{"compound": "a Si dangling bond (backed by two Si and one Ge) near the interface of SiO2 on Si0.75Ge0.25(110) strained to Si", "system": "0.8 Å into the Si0.75Ge0.25 from interface 2, total charge 0, reaction: Si• + H2 → Si-H + H", "method": "LC-ωPBE", "remark": "one path at one site in one model; the same calculation in HSE06 missed its lab check", "reaction energy referenced to isolated reactants, with the products fully separated [eV]": 1.06}
{"compound": "an As dangling bond (backed by one Al, one Ga and one In) near the interface of Al2O3 on As-terminated In0.5Ga0.5As(001)", "system": "1.1 Å into the In0.5Ga0.5As from interface 1, the upper As-terminated (001) face of In0.5Ga0.5As against Al2O3, total charge 0, reaction: As• + H2 → As-H + H", "method": "LC-ωPBE", "remark": "one path at one site in one model; not checked against measurements", "reaction energy referenced to isolated reactants, with the products fully separated [eV]": 1.52}
{"compound": "a Ge dangling bond (backed by three Ge) near the interface of Al2O3 on Ge(001)", "system": "0.6 Å into the Ge from interface 2, the lower (001) face of Ge against Al2O3, total charge 0, reaction: Ge• + H2 → Ge-H + H", "method": "DFT-r2SCAN", "remark": "one path at one site in one model; an end point may not be fully relaxed; not checked against measurements", "reaction energy referenced to isolated reactants, with the products fully separated [eV]": 1.66}
{"compound": "C adatom over second-layer C, dangling bond backed by three Si, near the SiO₂ interface on polar 4H-SiC", "system": "0.5 Å into the amorphous SiO2 from interface 1, the Si face, (0001), of 4H-SiC against SiO2, total charge 0, reaction: C• + H2 → C-H + H", "method": "HISS", "remark": "one path at one site in one model; the same calculation in HSE06 missed its lab check", "reaction energy referenced to isolated reactants, with the products fully separated [eV]": -0.17}